DFT results

compound; symmetry; functional; net spin moment [Bohr magnetons per atom]
TiNb2S6; P-3m1; r²SCAN+rVV10; 0.00
YIn5B6O18; P-3; r2SCAN; 0.00